Calculated properties

Calculations on the Zn_Al–Ga_Al pair in wurtzite aluminum nitride (space group P63mc) (charge 0, spin 1/2, about Cs symmetry, nucleus: Al with 4 N at 1.87 to 1.90 Å, 1.9 Å from the atom with the most spin, mean of 2 alike) with DD-PBE0 on HSE06 geometries (remark: the isotropic part lacks core polarization) yield a ²⁷Al isotropic hyperfine coupling constant of -23.3 MHz and a b(²⁷Al) = (A_∥ − A_iso)/2 of 1.06 MHz.